Task: estimate the transition-state theory on rev-vdW-DF2//r²SCAN+rVV10 result for the reaction O-H* + CoCp2 → O-Co(C5H5)* + CpH (CoCp2 = bis(cyclopentadienyl)cobalt) at a full inhibitor layer of bis(dimethylamino)dimethylsilane (bound by SiMe2(NMe2)2 + H* → SiC4H12N* + C2H7N; 2.1 per nm²), less one molecule per cell, on non-crystalline SiO₂ with 4.1 surface OH groups per square nanometer (1.45 nm² periodic slab, gas held at 10 Pa) (remark: not checked against measurements; from a constrained structure, not a true saddle; one patch of a glass that a learned potential made; the reference layer relaxed to a lower form; the slab has a lower form; with estimated vibrations).
Answer: Arrhenius activation energy of the reaction from the adsorbed state at 250 °C 1.26 eV, log k (base 10, k in s⁻¹) for the surface reaction from the adsorbed state at 250 °C -1.0, log10 of the backward rate constant (s⁻¹) at 250 °C 4.8 and decadic logarithm of the reaction probability per incident molecule at 250 °C -12.3

Task: estimate the transition-state theory on optB88-vdW//r²SCAN+rVV10 result for the reaction O-H* + Hf(MeCp)2Me(OMe) → O-Hf(MeCp)2(OMe)* + CH4 (Hf(MeCp)2Me(OMe) = methoxo(methyl)bis(methylcyclopentadienyl)hafnium) at a full inhibitor layer of acetylacetone (enol) (bound by Hacac + OH* → C5H7O2* + H2O; 3.3 per nm²), less one molecule per cell, on non-crystalline HfO₂ with 6.7 surface OH groups per square nanometer (1.19 nm² periodic slab, gas held at 10 Pa) (remark: not checked against measurements; an unconfirmed saddle; one patch of a glass that a learned potential made; with estimated vibrations).
Answer: Arrhenius activation energy of the reaction from the adsorbed state at 250 °C 1.78 eV, log k (base 10, k in s⁻¹) for the surface reaction from the adsorbed state at 250 °C -7.1, log10 of the backward rate constant (s⁻¹) at 250 °C -7.6 and decadic logarithm of the reaction probability per incident molecule at 250 °C -16.2

Task: estimate the transition-state theory on rev-vdW-DF2//r²SCAN+rVV10 result for the reaction Ru(dmbd)(CO)3 → Ru(dmbd)(CO)2* + CO* (Ru(dmbd)(CO)3 = tricarbonyl(2,3-dimethylbutadiene)ruthenium) at a full inhibitor layer of pyridine (bound by pyridine → pyridine*; 2.5 per nm²), less one molecule per cell, on clean Ru(0001) (1.57 nm² periodic slab, gas held at 10 Pa) (remark: not checked against measurements; an unconfirmed saddle; with estimated vibrations).
Answer: Arrhenius activation energy of the reaction from the adsorbed state at 250 °C 0.07 eV, log k (base 10, k in s⁻¹) for the surface reaction from the adsorbed state at 250 °C 12.4, log10 of the backward rate constant (s⁻¹) at 250 °C 7.3 and decadic logarithm of the reaction probability per incident molecule at 250 °C 0.0

Q: What does transition-state theory on optB88-vdW//r²SCAN+rVV10 give for the reaction SiMe2(C2H4CF3)(NMe2) → C7H15F3NSi* + H* (by C-H scission; SiMe2(C2H4CF3)(NMe2) = (dimethylamino)dimethyl(3,3,3-trifluoropropyl)silane) on clean W(110) (1.13 nm² periodic slab, gas held at 10 Pa) (remark: r2SCAN+rVV10 missed its lab check on sticking probabilities)?
A: The Arrhenius activation energy of the reaction from the adsorbed state at 250 °C is 0.32 eV, the log k (base 10, k in s⁻¹) for the surface reaction from the adsorbed state at 250 °C is 9.2, the log10 of the backward rate constant (s⁻¹) at 250 °C is 1.9 and the decadic logarithm of the reaction probability per incident molecule at 250 °C is 0.0.

Q: What does transition-state theory on r²SCAN+rVV10 give for the reaction Mo(CO)6 → Mo(CO)5* + CO at a full inhibitor layer of butanal (bound by butanal → C4H8O*; 0.9 per nm²) on amorphous Si3N4 with 4.3 NH2 and 4.3 NH per nm² (1.16 nm² cell, gas at 10 Pa) (remark: not checked against measurements; its edge-sharing tetrahedra may be unusually reactive; one patch of a glass that a learned potential made; the slab has a lower form; with estimated vibrations)?
A: The Arrhenius activation energy of the reaction from the adsorbed state at 250 °C is 1.15 eV, the log10(A / s⁻¹) for the reaction from the adsorbed state at 250 °C is 12.2, the log k (base 10, k in s⁻¹) for the surface reaction from the adsorbed state at 250 °C is 1.1, the log10 of the backward rate constant (s⁻¹) at 250 °C is 6.7 and the decadic logarithm of the reaction probability per incident molecule at 250 °C is -10.7.

Q: What does transition-state theory on rev-vdW-DF2//r²SCAN+rVV10 give for the reaction O-H* + MoCl5 → O-MoCl4* + HCl at a full inhibitor layer of (dimethylamino)dimethyl(octyl)silane (bound by SiMe2(nOct)(NMe2) + H* → SiC10H23* + C2H7N; 2.7 per nm²), less one molecule per cell, on non-crystalline Al₂O₃ with 7.2 surface OH groups per square nanometer (1.11 nm² periodic slab, gas held at 10 Pa) (remark: not checked against measurements; energies may be too low, as the slab itself rearranged; one patch of a glass that a learned potential made; the slab has a lower form; with estimated vibrations)?
A: The Arrhenius activation energy of the reaction from the adsorbed state at 400 °C is 0.79 eV, the log k (base 10, k in s⁻¹) for the surface reaction from the adsorbed state at 400 °C is 5.1, the log10 of the backward rate constant (s⁻¹) at 400 °C is 9.3 and the decadic logarithm of the reaction probability per incident molecule at 400 °C is -6.9.

Task: estimate the transition-state theory on rev-vdW-DF2//r²SCAN+rVV10 result for the reaction [CHO2]* + HfCl4 → Cl* + [CHO2]HfCl3* at a full inhibitor layer of HCOOH (bound by HCOOH → CHO2* + ½ H2; 6.7 per nm²) on clean Cu(111) (1.48 nm² periodic slab, gas held at 10 Pa) (remark: not checked against measurements; with estimated vibrations).
Answer: Arrhenius activation energy of the reaction from the adsorbed state at 250 °C 0.07 eV, log k (base 10, k in s⁻¹) for the surface reaction from the adsorbed state at 250 °C 12.4, log10 of the backward rate constant (s⁻¹) at 250 °C 8.2 and log10 of the forward turnover frequency in s⁻¹ at 250 °C, neglecting the reverse reaction 4.1